According to rigid-ion Morse (force field), orthorhombic ordered Sn$_{0.5}$Si$_{0.5}$O$_2$ in Cmmm (+5.4% [100]/[001] shear strain) has a lowest zone-centre optic mode frequency (negative when imaginary) of -222.3 cm-1.
At the PBEsol level, rhombohedral ordered Zr$_{0.5}$Hf$_{0.5}$O$_2$ in R$\bar{3}$m shows a lowest zone-centre optic mode frequency (negative when imaginary) of 107.0 cm-1, an average high-frequency dielectric constant of 5.585, a n$_∞$ (orientational average) of 2.363 and a Δn (n$_e$ − n$_o$) of 0.002.